Computed values

With LDA, we obtain for the (10-11) surface plane of N2PU2 (P-3m1) (8.7 Å thick layer) a magnetization M of 0.37 μB/atom.
With HSE06, we obtain for the (100) surface plane of CoFe2Ni3 (Cmmm) (6.9 Å thick layer) a magnetization M of 1.76 μB/atom.
Calculations on Er2Si2O7 (C2/m) with mTASK yield a magnetization M of 0.55 μB/atom.
With GAM, we obtain for RbSe2Ti (C2/c) a magnetization M of 0.25 μB/atom.
With LDA+U, we obtain for an atomically thin sheet of FeO6Pd2 (P-31m) (2 layers thick) a magnetization M of 0.22 μB/atom.
With PBEsol, we obtain for La3Cu2Sn2 (Immm) a magnetization M of 0.08 μB/atom.
With optB88-vdW, we obtain for the (100) surface plane of CaCoGe2Ni (I-4m2) (5.9 Å thick layer) a magnetization M of 0.06 μB/atom.
Calculations on Fe3Ni3Pt (I4mm) with r2SCAN yield a magnetization M of 1.63 μB/atom.
Calculations on the (100) surface of IrCo5Ni (I4mm) (6.3 Å film) with BLYP yield a magnetization M of 1.33 μB/atom.
With r2SCAN, we obtain for the (110) surface plane of Co4NiPd2Pt3 (P4/mmm) (7.5 Å thick layer) a magnetization M of 1.12 μB/atom.
Calculations on Au2MnSn6 (Immm) with HSE06 yield a magnetization M of 0.41 μB/atom.
Calculations on a sheet of CdCl2-type CoCl2 (R-3m) (2 layers) with r2SCAN+rVV10 yield a magnetization M of 1.00 μB/atom.
With rVV10+SOC, we obtain for an atomically thin sheet of AsMnSe4 (C2/m) (1 monolayer) a magnetization M of 0.38 μB/atom.
With PBEsol, we obtain for Rh5NiAl4 (P4/mmm) a magnetization M of 0.14 μB/atom.
With LDA, we obtain for C2N2NiSe2 (C2/m) a magnetization M of 0.25 μB/atom.
Calculations on the (100) surface plane of FMnO3Sr2 (P4/nmm) (9.5 Å thick layer) with HSE12s (remark: not the ground state) yield a magnetization M of 0.57 μB/atom.
Calculations on the (110) surface plane of CrCs4Te4 (I-42m) (15.9 Å thick layer) with PBEsol yield a magnetization M of 0.22 μB/atom.
Calculations on a (11-20) film of FePt2Au (about 8 Å thick, with Li for the outermost Au) with HSE06 yield a magnetization M of 1.02 μB/atom.
With optPBE-vdW, we obtain for LaCrF6 (Fm-3m) a magnetization M of 0.38 μB/atom.
With HSE06, we obtain for Fe5Ge3 (Im-3m) a magnetization M of 1.48 μB/atom. When Fe5Ge3 (B8_2, P63/mmc) is measured, the saturation moment per atom is 1 μB (0 K).
With r2SCAN, we obtain for the (001) surface plane of BFe (Pnma) (7.9 Å thick layer) a magnetization M of 1.03 μB/atom.
Calculations on the (001) surface plane of GeTiV (P4/nmm) (7.0 Å thick layer) with MVS yield a magnetization M of 0.49 μB/atom.
Calculations on Np2Pt2In (P4/mbm) with r2SCAN (remark: not the ground state) yield a magnetization M of 1.51 μB/atom.
Calculations on Fe5SbAs3 (Imm2) with HSE06 yield a magnetization M of 1.47 μB/atom.
With r2SCAN, we obtain for the (110) surface plane of AlCo2Ru (Fm-3m) (6.1 Å thick layer) a magnetization M of 1.22 μB/atom.
With PBEsol, we obtain for Al2CoCu2 (I4mm) a magnetization M of 0.07 μB/atom.
With PBEsol+SOC, we obtain for I6Rb2Ru (Fm-3m) a magnetization M of 0.20 μB/atom.
With HSE06, we obtain for Ba3FeNb2O9 (P-3m1) a magnetization M of 0.27 μB/atom.
With vdW-DF-C09, we obtain for the (0001) surface plane of CrIr3 (P6_3/mmc) (6.4 Å thick layer) (remark: doubtful) a magnetization M of 0.07 μB/atom.
With r2SCAN, we obtain for the (11-20) surface plane of AlCCr2 (R-3m) (7.0 Å thick layer) a magnetization M of 1.01 μB/atom.
With HSE06, we obtain for the (111) surface plane of L12 CoPt3 (6.6 Å thick layer) a magnetization M of 0.85 μB/atom.
Calculations on PuRuB4 (Cmmm) with r2SCAN (remark: not the ground state) yield a magnetization M of 0.79 μB/atom.